DFT results

| compound | system | theory | remark | result |
|---|---|---|---|---|
| dissociation of adsorbed NH₂ into adsorbed NH and H on Ir(100) | - | harmonic transition-state theory on RPBE//rev-vdW-DF2 | - | log10 of the forward rate constant in s⁻¹ (200 °C) 1.5; log10 of the forward rate constant in s⁻¹ (300 °C) 3.6; log10 of the forward rate constant in s⁻¹ (400 °C) 5.1; log10 of the backward rate constant in s⁻¹ (300 °C, per site at unit coverages) 4.5 |
| the reaction HCOOH* → HCOO* + H* on Ru(10-15) precovered with 1.8 (Cp) per nm² | 1.69 nm² cell | harmonic transition-state theory on r2SCAN+rVV10//rev-vdW-DF2 | the same calculation in rev-vdW-DF2 missed its lab check on clean surfaces' barriers | log10 of the forward rate constant in s⁻¹ (200 °C) 11.3; log10 of the forward rate constant in s⁻¹ (300 °C) 11.8; log10 of the forward rate constant in s⁻¹ (400 °C) 12.1; log10 of the backward rate constant in s⁻¹ (300 °C, per site at unit coverages) -3.5 |
| splitting of chemisorbed CH₃CH₂C into adsorbed CH₃CHC and a hydrogen adatom on Al-terminated Ni₂Al₃(10-11) | - | harmonic transition-state theory on RPBE//rev-vdW-DF2 | - | log10 of the forward rate constant in s⁻¹ (200 °C) 1.7; log10 of the forward rate constant in s⁻¹ (300 °C) 3.7; log10 of the forward rate constant in s⁻¹ (400 °C) 5.1; log10 of the backward rate constant in s⁻¹ (300 °C, per site at unit coverages) 5.8 |
| dissociation of adsorbed (CH₃)₃CNH₂ into adsorbed CH₃C(CH₂)(CH₃)NH₂ and H on Mo(110) with 1.7 preadsorbed ethylbenzene molecules per nm² | 1.75 nm² cell, PhEt: ethylbenzene | harmonic transition-state theory on rev-vdW-DF2 | this method missed its lab check on clean surfaces' barriers; the layer rearranges into a higher form than its reference, and a lower one may exist; the search may have missed a lower arrangement of the layer; may be too fast, as any rise to the separated fragments isn't counted | log10 of the forward rate constant in s⁻¹ (200 °C) 4.5; log10 of the forward rate constant in s⁻¹ (300 °C) 5.8; log10 of the forward rate constant in s⁻¹ (400 °C) 6.7 |
| the reaction cyclo[CCCHCH2CHCCHCH]* → CCHCH2CHCCHCHC* on Pt(111) | - | harmonic transition-state theory on optB88-vdW//rev-vdW-DF2 | the same calculation in rev-vdW-DF2 missed its lab check on barriers | log10 of the forward rate constant in s⁻¹ (200 °C) 3.2; log10 of the forward rate constant in s⁻¹ (300 °C) 5.0; log10 of the forward rate constant in s⁻¹ (400 °C) 6.3; log10 of the backward rate constant in s⁻¹ (300 °C) -1.8 |
| reaction AlH2(EtCp)* → AlH2* + (EtCp)* on Al-terminated NiAl(100) | - | harmonic transition-state theory on r2SCAN+rVV10//rev-vdW-DF2 | the same calculation in rev-vdW-DF2 missed its lab check on barriers; an adsorbate's ring lies on the surface, and has nearly left its metal; the barrier may be far too high, as the top wasn't joined to the reactant; no saddle, as the path falls straight to the products | log10 of the forward rate constant in s⁻¹ (200 °C) 10.4; log10 of the forward rate constant in s⁻¹ (300 °C) 11.1; log10 of the forward rate constant in s⁻¹ (400 °C) 11.5 |
| CH₃NH(a) → CH₃(a) + NH(a), RuAl(110), Al/Ru termination | - | harmonic transition-state theory on RPBE//rev-vdW-DF2 | - | log10 of the forward rate constant in s⁻¹ (200 °C) -1.8; log10 of the forward rate constant in s⁻¹ (300 °C) 0.8; log10 of the forward rate constant in s⁻¹ (400 °C) 2.7; log10 of the backward rate constant in s⁻¹ (300 °C, per site at unit coverages) -2.7 |
| reaction NH* + O* → OH* + N* on Si/Ti-terminated C54-TiSi2(131) (axes a < b < c) | - | harmonic transition-state theory on rev-vdW-DF2 | this method missed its lab check on barriers | log10 of the forward rate constant in s⁻¹ (200 °C, per site at unit coverages) -6.5; log10 of the forward rate constant in s⁻¹ (300 °C, per site at unit coverages) -3.1; log10 of the forward rate constant in s⁻¹ (400 °C, per site at unit coverages) -0.7; log10 of the backward rate constant in s⁻¹ (300 °C, per site at unit coverages) 2.9 |
| the reaction cyclo[C(CH2CH3)(SiH3)CHCHCHCH]* → (EtCp)* + SiH3* on Ni/Si-terminated NiSi(010) (axes b < a < c) | - | harmonic transition-state theory on RPBE//rev-vdW-DF2 | - | log10 of the forward rate constant in s⁻¹ (200 °C) 1.8; log10 of the forward rate constant in s⁻¹ (300 °C) 3.9; log10 of the forward rate constant in s⁻¹ (400 °C) 5.4; log10 of the reaction probability per collision from the gas (300 °C) -8.5 |
| reaction Zr(CH3CH(CH2)CH3)Cl3* + H* → ZrCl3* + CH3CH(CH3)CH3* on Al-terminated D023-ZrAl3(110) | - | harmonic transition-state theory on optB88-vdW//rev-vdW-DF2 | the same calculation in rev-vdW-DF2 missed its lab check on barriers | log10 of the forward rate constant in s⁻¹ (200 °C, per site at unit coverages) 5.2; log10 of the forward rate constant in s⁻¹ (300 °C, per site at unit coverages) 6.6; log10 of the forward rate constant in s⁻¹ (400 °C, per site at unit coverages) 7.7; log10 of the backward rate constant in s⁻¹ (300 °C, per site at unit coverages) 7.0 |
| the reaction HI* → H* + I* on Al-terminated Al3Ti(110) precovered with 6.4 I per nm² | 1.4 nm² cell | harmonic transition-state theory on RPBE//rev-vdW-DF2 | the layer has a lower arrangement that the search missed; may be too fast, as any rise to the separated fragments isn't counted | log10 of the forward rate constant in s⁻¹ (200 °C) 0.2; log10 of the forward rate constant in s⁻¹ (300 °C) 2.3; log10 of the forward rate constant in s⁻¹ (400 °C) 3.7; log10 of the reaction probability per collision from the gas (300 °C, if the layer doesn't block it) -13.2 |
| reaction Rh(acac)(cod)* → Rh(cod)* + acac* on Rh(211) precovered with 7.3 CO per nm² | 1.78 nm² cell, acac: acetylacetonate, cod: 1,5-cyclooctadiene | harmonic transition-state theory on optB88-vdW//rev-vdW-DF2 | the same calculation in rev-vdW-DF2 missed its lab check on clean surfaces' barriers; no saddle, and the path may rise further; may be too fast, as any rise to the separated fragments isn't counted | log10 of the forward rate constant in s⁻¹ (200 °C) 6.4; log10 of the forward rate constant in s⁻¹ (300 °C) 7.5; log10 of the forward rate constant in s⁻¹ (400 °C) 8.3; log10 of the reaction probability per collision from the gas (300 °C, if the layer doesn't block it) 0.0 |